## ScInN2 [R-3m]
GGA-PBEsol results
remark: without LO-TO splitting
top optical phonon: 585 cm-1

## Hf2Ti7 [Amm2]
PET-OMat-S (machine-learned potential) results
remark: without LO-TO splitting
top optical phonon: 238 cm-1

## Ti₃CN₂ [#15]
MACE-MPA-0 (machine-learned potential) results
remark: without LO-TO splitting
top optical phonon: 684 cm-1

## Bi₄SSe₃Te₂ [#12]
PET-MAD-S 1.6+D3(BJ) (machine-learned potential) results
remark: without LO-TO splitting
top optical phonon: 183 cm-1

## FeCoNi [P3m1]
PET-OMat-S (machine-learned potential) results
remark: without LO-TO splitting
top optical phonon: 268 cm-1

## MgHf₂O₅ (magnesium hafnium oxide) [#63]
GGA-PBEsol results
remark: without LO-TO splitting
top optical phonon: 741 cm-1

## PdPtS2 [Pmm2]
PET-OMAD-S (machine-learned potential) results
remark: without LO-TO splitting
top optical phonon: 443 cm-1

## NbMo₅ intermetallic [#10]
GGA-PBE results
remark: without LO-TO splitting
top optical phonon: 258 cm-1

## BiSbSe₃ [#160]
PBE+D3(BJ) results
remark: without LO-TO splitting
top optical phonon: 193 cm-1

## TaVN₂ (tantalum vanadium nitride) [#44]
GGA-PBEsol results
remark: without LO-TO splitting
top optical phonon: 675 cm-1

## beta-tin(IV) nitride
GGA-PBEsol results
remark: without LO-TO splitting
top optical phonon: 764 cm-1

## Ti₃Ta₃Ru₄Cu₂ intermetallic [#164]
PET-OMAD-S (machine-learned potential) results
remark: without LO-TO splitting
top optical phonon: 238 cm-1

## SnGe₂SeTe₂ [#156]
GGA-PBE results
remark: without LO-TO splitting
top optical phonon: 172 cm-1

## PbSiN₂ [#156]
PET-OMat-S+D3(BJ) (machine-learned potential) results
remark: without LO-TO splitting
top optical phonon: 919 cm-1

## MoNi intermetallic [#129]
EAM (force field) results
remark: doubtful: it relaxed to a cell whose proportions differ from the given one's by over 8%; without LO-TO splitting
top optical phonon: 234 cm-1

## Pt3Se4Te2 [C2/m]
PET-OMAD-S (machine-learned potential) results
remark: doubtful: it relaxed to a cell whose proportions differ from the given one's by over 8%; without LO-TO splitting
top optical phonon: 209 cm-1